{"compound": "C8H10N4O5", "space_group": "P-1, No. 2", "method": "r2SCAN+SOC", "valence-band spin-splitting energy [meV]": 0.00, "linear-in-k valence-band spin-splitting parameter [eV Å]": 0.00, "conduction-band spin splitting [meV]": 0.00, "linear spin-splitting coefficient of the conduction band [eV Å]": 0.00}
{"compound": "C2H9N2O5PTi", "space_group": "P2_1/c, No. 14", "method": "r2SCAN+SOC", "valence-band spin-splitting energy [meV]": 0.00, "linear-in-k valence-band spin-splitting parameter [eV Å]": 0.00, "conduction-band spin splitting [meV]": 0.00, "linear spin-splitting coefficient of the conduction band [eV Å]": 0.00}
{"compound": "K5NaO2Br2", "space_group": "Amm2", "method": "r2SCAN+SOC", "valence-band spin-splitting energy [meV]": 0.00, "linear-in-k valence-band spin-splitting parameter [eV Å]": 0.06, "conduction-band spin splitting [meV]": 0.00}
{"compound": "Li3Sr2C6O6N6F", "space_group": "P6_3/m, No. 176", "method": "r2SCAN+SOC", "valence-band spin-splitting energy [meV]": 0.00, "linear-in-k valence-band spin-splitting parameter [eV Å]": 0.00, "conduction-band spin splitting [meV]": 0.00, "linear spin-splitting coefficient of the conduction band [eV Å]": 0.00}
{"compound": "H2BOF3·H2O", "space_group": "P2_1/c, No. 14", "method": "r2SCAN+SOC", "valence-band spin-splitting energy [meV]": 0.00, "linear-in-k valence-band spin-splitting parameter [eV Å]": 0.00, "conduction-band spin splitting [meV]": 0.00, "linear spin-splitting coefficient of the conduction band [eV Å]": 0.00}
{"compound": "Ba2AuInO4", "space_group": "P4/mmm, No. 123", "method": "r2SCAN+SOC", "valence-band spin-splitting energy [meV]": 0.00, "linear-in-k valence-band spin-splitting parameter [eV Å]": 0.00, "conduction-band spin splitting [meV]": 0.00, "linear spin-splitting coefficient of the conduction band [eV Å]": 0.00}
{"compound": "LiCaNpO5", "space_group": "C2/c, No. 15", "method": "r2SCAN+SOC", "valence-band spin-splitting energy [meV]": 0.00, "linear-in-k valence-band spin-splitting parameter [eV Å]": 0.00, "conduction-band spin splitting [meV]": 0.00, "linear spin-splitting coefficient of the conduction band [eV Å]": 0.00}
{"compound": "K2Ti2Sn2O7", "space_group": "P-3m1, No. 164", "method": "r2SCAN+SOC", "valence-band spin-splitting energy [meV]": 0.00, "linear-in-k valence-band spin-splitting parameter [eV Å]": 0.00, "conduction-band spin splitting [meV]": 0.00, "linear spin-splitting coefficient of the conduction band [eV Å]": 0.00}
{"compound": "C12H28O4P2S4", "space_group": "P-1, No. 2", "method": "r2SCAN+SOC", "valence-band spin-splitting energy [meV]": 0.00, "linear-in-k valence-band spin-splitting parameter [eV Å]": 0.00, "conduction-band spin splitting [meV]": 0.00, "linear spin-splitting coefficient of the conduction band [eV Å]": 0.00}
{"compound": "Tl3Y(PO4)2", "space_group": "P-3m1, No. 164", "method": "r2SCAN+SOC", "valence-band spin-splitting energy [meV]": 0.00, "linear-in-k valence-band spin-splitting parameter [eV Å]": 0.00, "conduction-band spin splitting [meV]": 0.00, "linear spin-splitting coefficient of the conduction band [eV Å]": 0.00}
{"compound": "Cs3LiTh2S6", "space_group": "C2/m, No. 12", "method": "r2SCAN+SOC", "valence-band spin-splitting energy [meV]": 0.00, "linear-in-k valence-band spin-splitting parameter [eV Å]": 0.00, "conduction-band spin splitting [meV]": 0.00, "linear spin-splitting coefficient of the conduction band [eV Å]": 0.00}
{"compound": "Al2SiS", "space_group": "I-42d, No. 122", "method": "r2SCAN+SOC", "valence-band spin-splitting energy [meV]": 3, "conduction-band spin splitting [meV]": 0.00}
{"compound": "Ag2HgGeTeS3", "space_group": "Cm, No. 8", "method": "r2SCAN+SOC", "valence-band spin-splitting energy [meV]": 15, "conduction-band spin splitting [meV]": 24, "linear spin-splitting coefficient of the conduction band [eV Å]": 1.0}
{"compound": "C8H4Cu2IN5", "space_group": "C2/c", "method": "r2SCAN+SOC", "valence-band spin-splitting energy [meV]": 0.00, "linear-in-k valence-band spin-splitting parameter [eV Å]": 0.00, "conduction-band spin splitting [meV]": 0.00, "linear spin-splitting coefficient of the conduction band [eV Å]": 0.00}
{"compound": "LaZnB5O10", "space_group": "P2_1/c, No. 14", "method": "r2SCAN+SOC", "valence-band spin-splitting energy [meV]": 0.00, "linear-in-k valence-band spin-splitting parameter [eV Å]": 0.00, "conduction-band spin splitting [meV]": 0.00, "linear spin-splitting coefficient of the conduction band [eV Å]": 0.00}
{"compound": "Rb4La3SbS8", "space_group": "R-3m, No. 166", "method": "r2SCAN+SOC", "valence-band spin-splitting energy [meV]": 0.00, "linear-in-k valence-band spin-splitting parameter [eV Å]": 0.00, "conduction-band spin splitting [meV]": 0.00, "linear spin-splitting coefficient of the conduction band [eV Å]": 0.00}
{"compound": "PbPt(SO4)2", "space_group": "C2/m, No. 12", "method": "r2SCAN+SOC", "valence-band spin-splitting energy [meV]": 0.00, "linear-in-k valence-band spin-splitting parameter [eV Å]": 0.00, "conduction-band spin splitting [meV]": 0.00, "linear spin-splitting coefficient of the conduction band [eV Å]": 0.00}
{"compound": "C11H13N2O5PZn", "space_group": "P2_1, No. 4", "method": "r2SCAN+SOC", "valence-band spin-splitting energy [meV]": 0.00, "conduction-band spin splitting [meV]": 0.00}
{"compound": "La2BiInO7", "space_group": "Imma", "method": "r2SCAN+SOC", "valence-band spin-splitting energy [meV]": 0.00, "linear-in-k valence-band spin-splitting parameter [eV Å]": 0.00, "conduction-band spin splitting [meV]": 0.00, "linear spin-splitting coefficient of the conduction band [eV Å]": 0.00}
{"compound": "LaRhZn4", "space_group": "F-43m", "method": "r2SCAN+SOC", "valence-band spin-splitting energy [meV]": 29, "conduction-band spin splitting [meV]": 79}
{"compound": "KTl4Cl5", "space_group": "Immm, No. 71", "method": "r2SCAN+SOC", "valence-band spin-splitting energy [meV]": 0.00, "linear-in-k valence-band spin-splitting parameter [eV Å]": 0.00, "conduction-band spin splitting [meV]": 0.00, "linear spin-splitting coefficient of the conduction band [eV Å]": 0.00}
{"compound": "C7H8O4", "space_group": "P2_1/c, No. 14", "method": "r2SCAN+SOC", "valence-band spin-splitting energy [meV]": 0.00, "linear-in-k valence-band spin-splitting parameter [eV Å]": 0.00, "conduction-band spin splitting [meV]": 0.00, "linear spin-splitting coefficient of the conduction band [eV Å]": 0.00}
{"compound": "Gd2S3-type Y2O3", "method": "r2SCAN+SOC", "valence-band spin-splitting energy [meV]": 0.00, "linear-in-k valence-band spin-splitting parameter [eV Å]": 0.00, "conduction-band spin splitting [meV]": 0.00, "linear spin-splitting coefficient of the conduction band [eV Å]": 0.00}
{"compound": "K2Mg3S4", "space_group": "P2/c", "method": "r2SCAN+SOC", "valence-band spin-splitting energy [meV]": 0.00, "linear-in-k valence-band spin-splitting parameter [eV Å]": 0.00, "conduction-band spin splitting [meV]": 0.00, "linear spin-splitting coefficient of the conduction band [eV Å]": 0.00}
{"compound": "C17H19NO2", "space_group": "P2_1, No. 4", "method": "r2SCAN+SOC", "valence-band spin-splitting energy [meV]": 0.00, "conduction-band spin splitting [meV]": 0.00}
{"compound": "TiP2O6F2", "space_group": "P-3, No. 147", "method": "r2SCAN+SOC", "valence-band spin-splitting energy [meV]": 0.00, "linear-in-k valence-band spin-splitting parameter [eV Å]": 0.00, "conduction-band spin splitting [meV]": 0.00, "linear spin-splitting coefficient of the conduction band [eV Å]": 0.00}
{"compound": "C30H16N4", "space_group": "P-1, No. 2", "method": "r2SCAN+SOC", "valence-band spin-splitting energy [meV]": 0.00, "linear-in-k valence-band spin-splitting parameter [eV Å]": 0.00, "conduction-band spin splitting [meV]": 0.00, "linear spin-splitting coefficient of the conduction band [eV Å]": 0.00}
{"compound": "TlSrTaS4", "space_group": "P2_1/m, No. 11", "method": "r2SCAN+SOC", "valence-band spin-splitting energy [meV]": 0.00, "linear-in-k valence-band spin-splitting parameter [eV Å]": 0.00, "conduction-band spin splitting [meV]": 0.00, "linear spin-splitting coefficient of the conduction band [eV Å]": 0.00}
{"compound": "Ag2MgSnS4", "space_group": "P-42m, No. 111", "method": "r2SCAN+SOC", "valence-band spin-splitting energy [meV]": 0.00, "linear-in-k valence-band spin-splitting parameter [eV Å]": 0.08, "conduction-band spin splitting [meV]": 0.00, "linear spin-splitting coefficient of the conduction band [eV Å]": 0.11}
{"compound": "Ac2HgF8", "space_group": "C2/m, No. 12", "method": "r2SCAN+SOC", "valence-band spin-splitting energy [meV]": 0.00, "linear-in-k valence-band spin-splitting parameter [eV Å]": 0.00, "conduction-band spin splitting [meV]": 0.00, "linear spin-splitting coefficient of the conduction band [eV Å]": 0.00}
{"compound": "Rb3PaTe4", "space_group": "Cmmm, No. 65", "method": "r2SCAN+SOC", "valence-band spin-splitting energy [meV]": 0.00, "linear-in-k valence-band spin-splitting parameter [eV Å]": 0.00, "conduction-band spin splitting [meV]": 0.00, "linear spin-splitting coefficient of the conduction band [eV Å]": 0.00}
{"compound": "Na4Au2BiP", "space_group": "Amm2, No. 38", "method": "r2SCAN+SOC", "valence-band spin-splitting energy [meV]": 0.00, "linear-in-k valence-band spin-splitting parameter [eV Å]": 0.14, "conduction-band spin splitting [meV]": 27, "linear spin-splitting coefficient of the conduction band [eV Å]": 0.47}